Calculated properties

Calculations on thermal ALD of TiSi on Si-terminated TiSi(210) (axes b < c < a) from Ti(N(CH3)2)3Cp, then SiH3Cl (doses: 10 Pa for 2 s then 100 Pa for 10 s, with 5 s purges) with a mean-field microkinetic model on r2SCAN+rVV10//rev-vdW-DF2 (worse than guessing on published processes) (remark: this model missed its lab check; the model has no sink for the precursor's carbon, so any that stays limits growth; no growth of TiSi, with solid SiC favoured; that may be false, as this functional puts deposition too far uphill) yield a net Si deposition per ALD cycle at 100 °C of 0.00 atoms/nm², a net Ti deposition per ALD cycle at 100 °C of 0.00 atoms/nm², a net Si deposition per ALD cycle at 200 °C of 0.00 atoms/nm², a net Ti deposition per ALD cycle at 200 °C of 0.00 atoms/nm², a net Si deposition per ALD cycle at 300 °C of 0.00 atoms/nm² and a net Ti deposition per ALD cycle at 300 °C of 0.00 atoms/nm².